DFT results

When SrPdGa3 (space group No. 107) is calculated with r2SCAN (remark: metallic, and in good metals electrons carry most of the heat), the electronic thermal conductivity LσT at 300 K (Wiedemann–Franz) is 44 W m-1 K-1, the ratio of bulk modulus to shear modulus is 2.24, the longitudinal sound velocity is 4.17 km/s, the speed of sound (transverse waves) is 2.20 km/s, the mean sound velocity vm is 2.46 km/s, the Debye temperature is 268 K and the minimum lattice thermal conductivity κ_min is 0.64 W m-1 K-1.
We ran r2SCAN on NaPdNp2S4 (space group No. 63) and found that its ρλ along the worst axis is 578 ×10⁻¹⁶ Ω m² and its current spin polarisation P is 87 %.
We ran r2SCAN on MgZr2Ni9 (space group P4/mmm) and found that its Vzz at the Mg nucleus is -0.13 ×10²¹ V/m², its Mg-site field-gradient asymmetry parameter is 0.00, its modulus of the magnesium nuclear quadrupole coupling e²Qq/h is 0.643 MHz, its highest-frequency Mg NQR line is 0.193 MHz, its Vzz at the Zr nucleus is 0.31 ×10²¹ V/m² and its Zr-site field-gradient asymmetry parameter is 0.00.
When Bi2InGaO6 (space group P21/c) is calculated with r2SCAN, the convex hull distance ΔE_hull is 68 meV per atom, the cohesive energy of the solid is 4.25 eV/atom, the density ρ is 9.13 g/cm3 and the formation energy per atom including spin-orbit coupling is -1.469 eV/atom.
We ran r2SCAN on TlGd2Cu3S5 (space group No. 63) and found that its Gd spin moment magnitude (with SOC) is 6.91 μ_B.
We ran r2SCAN+SOC on Rb2SrCdBr6 (space group No. 14) and found that its spin splitting ΔEVB is 0.00 meV, its valence-band spin-splitting strength αv is 0.00 eV Å, its conduction-electron spin splitting is 0.00 meV and its k-linear conduction-band spin-splitting coefficient is 0.00 eV Å.
We ran r2SCAN+rVV10 on titanium tetrafluoride (space group No. 14) and found that its shortest Ti–F bond length is 1.74 angstrom.
We ran r2SCAN on Rh3VS4 (space group No. 215) and found that its absorptive part of the interband relative permittivity at 0.5 eV is 19, its absorptive part of the interband relative permittivity at 0.75 eV is 31, its absorptive part of the interband relative permittivity at 1 eV is 21, its absorptive part of the interband relative permittivity at 1.25 eV is 25, its absorptive part of the interband relative permittivity at 1.5 eV is 20 and its absorptive part of the interband relative permittivity at 2 eV is 7.9.
We ran r2SCAN shifted to the HSE06 gap on Zn2Sn2AsP3 (space group No. 5) and found that its n (λ = 589 nm, E at 57° to c) is 3.76, its index of refraction along b at a wavelength of 589 nm is 3.82 and its refractive index at 589 nm in a direction 31° from the a axis is 3.84.
When Ba2HgAsP (space group Cmc21) is calculated with r2SCAN, the non-SOC r2SCAN band gap is 0.43 eV.
We ran r2SCAN on Ba4Bi3ScO12 (space group No. 229) and found that its heat of formation is -2.29 eV/atom.
We ran r2SCAN on K2TlGa3F12 (space group No. 166) and found that its effective mass of holes in the a–b plane is 5.3 m0 and its mh* along c is 19 m0.